DFT results

TiSi(001)/Si(111) junction with W replacing Ti at the interface, 1.95×10¹⁴ per cm²; DFT (r2SCAN) (remark: the contact is strongly strained; an idealized interface; this method failed its lab check); energy of segregation to the interface from within TiSi: -0.23 eV
NiSi(100)/Si(111) contact with As dopant atoms on interfacial Si sites, 1.3×10¹⁴ per cm²; DFT (r2SCAN) (remark: a nearly equal site gives another shift; an idealized interface; this method failed its lab check); electron SBH: 0.26 eV; p-type Schottky barrier height: 0.51 eV
Sb3Fe/SiO2 gate stack; DFT (r2SCAN) (remark: a learned potential made the glass); effective work function (EWF): 4.407 eV; Φ_m of the separated electrode: 4.404 eV; unrelaxed work of adhesion: 0.038 J m⁻²
Ca5Au3 on Si(111); DFT (r2SCAN); specific interface energy γ_i: 0.20 J m⁻²
P63/mmc Hf(0001) on R-3c Al2O3(0001); r2SCAN+rVV10 with HSE06 band edges (remark: this method failed a lab check: a barrier's change between two metals on one substrate); n-type SBH: 3.77 eV; p-type SBH: 4.43 eV
Fm-3m Au (111) on Pm-3m Sr3BiN (110); r2SCAN+rVV10 (remark: this method failed a lab check: work of separation); work of interfacial separation: 1.25 J m⁻²
P213 RuSi(110) on F-43m AlP(110); r2SCAN+rVV10; work of interfacial separation: 2.01 J m⁻²; minimum interfacial distance: 2.22 Å; interface dipole potential step ΔV: 0.65 eV
crystalline Hf3WN4/HfO2 gate stack, with 7 O/nm² at the interface; DFT (r2SCAN) (remark: a learned potential made the glass; this method failed its lab check); effective work function (EWF): 4.536 eV
P63/mmc PtSb (10-10) on Immm LiC (011); r2SCAN+rVV10 (remark: this method failed a lab check: work of separation); work of interfacial separation: 0.36 J m⁻²
SrZr0.5Sn0.5O3/Ba0.5Ca0.5Hf0.75Ge0.25O3 on LaInO3(001); a dielectric-dependent hybrid + spin-orbit coupling (remark: this method failed a lab check: barrier for electrons); CBM of Ba0.5Ca0.5Hf0.75Ge0.25O3 relative to SrZr0.5Sn0.5O3: -0.514 eV
Pm-3m ScPt (111) contact to P63/mmc InSe (0001); r2SCAN+rVV10 with HSE06 band edges (remark: this method failed a lab check: a barrier's change between two metals on one substrate); n-type SBH: 0.57 eV; p-type SBH: 0.56 eV
Fm-3m Co2MnSi (211) on P21/c La2SiO5 (10-1); r2SCAN+rVV10 (remark: this method failed a lab check: work of separation); work of interfacial separation: 1.22 J m⁻²